Task: estimate the TPSSh result for Zn<sub>2</sub>Cu<sub>4</sub>Si<sub>2</sub>S<sub>6</sub>TeSe (Pm) (remark: doubtful: it includes the strain energy of another functional's geometry).
Answer: energy of mixing from Cu2ZnSiS3Te and Cu2ZnSiS3Se in the Cc structure 0.038 meV/atom